a single Cu adatom at an A step (with a square microfacet), with Al in every second site of its edge, of Cu(111); r2SCAN+rVV10 (remark: the added element's arrangement is assumed); first-neighbour Cu distance at the step foot 2.39 Å; Bader charge at the step's foot -0.24 e; magnitude of the Hirshfeld spin moment at the step's foot 0.00 μ_B